Calculated properties

We ran DFT (PBEsol) on SrPbTi2O6 (P4/mmm, No. 123) (+1.5% (001) biaxial strain) and found that its lattice constant a is 3.963 Å, its lattice constant c is 7.738 Å, its density is 6.650 g/cm³, its mean distance to the nearest neighbour is 2.118 Å, its shortest distance from Pb to its first shell of neighbours is 2.796 Å and its longest distance from Pb to its first shell of neighbours is 2.802 Å.
When ScBSb2 (Pmma, No. 51) is calculated with DFT-LDA, the lowest optical phonon at the zone centre (negative if imaginary) is -155.6 cm⁻¹.